Calculated properties

DFT-HSE06 run on Ga2NP in Cm, #8 finished: heat of formation = -0.27 eV/atom